Calculated properties

crystal  case  functional  remark  ¹¹⁵In quadrupolar coupling constant C_Q [MHz]
underdense amorphous InGaZnO4 of density 5.24 g/cm³  In atom (bonded to 5 O; 3.97 Å from the defect) at an O vacancy holding one H (charge +1; as H on metal; the missing O was bonded to 2 Ga and 1 Zn; nearest metals Ga at 1.8 Å, Ga at 2.1 Å, Zn at 2.7 Å, In at 3.6 Å and In at 3.9 Å)  HSE06 on r2SCAN geometries  such values missed their lab check, which had only other elements; a learned potential made the glass  -232